Simulation summary

Ti5MgSb2O16 in Cmmm by r2SCAN => volume per atom 10.7 Å^3/atom
famatinite-type In0.25Ga0.75P by DD-RSH-CAM with spin-orbit coupling => calculated band-gap energy 2.28 eV
Zr4Li6S11 in P-1 by r2SCAN => calculated minimum direct band gap 1.65 eV
Mo2HfPa in Fm-3m by PBEsol, Reuss's bound at 300 K => Reuss lower bound on the bulk modulus at T = 300 K from GGA-PBEsol 162 GPa
B2 WTa by r2SCAN => ΔHf -0.10 eV per atom
PdCu2Cs4S6 in C2/m by r2SCAN => volume per atom 32.2 Å^3/atom
PbFCl-type CaBrF in P4/nmm by r2SCAN => volume per atom 20.7 Å^3/atom
ZnPtLu in Pnma by r2SCAN+rVV10, for the best-conducting or the mean polarisation (remark: above a zero of ε1 at 3.45 eV that is too damped to count) => energy of the lowest-lying plasmon mode for the most conducting or the mean polarization 14.56 eV
WRu2B5 in P-6m2, species: O2 by r2SCAN => −ΔE_rxn for O2 uptake 8.02 eV per molecule, first-step gravimetric O2 capacity 5.5 %
PdIrLi3 in R-3m by r2SCAN => largest local moment 0.57 Bohr magnetons, magnetization 0.00 T, Fermi-level spin polarization magnitude 0.0 %, energetic preference for ferromagnetism over the lowest-lying alternative ordering -9 meV per magnetic atom
Pb2K2S3 in I2_13 by PBEsol => net magnetic moment μ 0.00 μ_B/atom
LiP3S2 in P-3m1 by r2SCAN => net magnetic moment μ 0.00 μ_B/atom